Calculated properties

[the relaxation of a second structure type (r2SCAN)] half-Heusler ZrNiSi: computed change of the functional's gap to the ZrBeSi-type form = -0.95 eV, change of volume to the ZrBeSi-type form = -5.0 %
[the relaxation of a second structure type (r2SCAN)] intermetallic ScCuSn (F-43m, cubic): computed change of the functional's gap to the ZrBeSi-type form = 0.00 eV, change of volume to the ZrBeSi-type form = -4.8 %